Simulation summary

With PET-OMat-S (machine-learned potential), we obtain for PdNiGe2 in Pmc21 a volume per atom of 15.1 Å^3/atom.
With LDA, we obtain for Al3BSb4 in R3m a volume per atom of 26.0 Å^3/atom.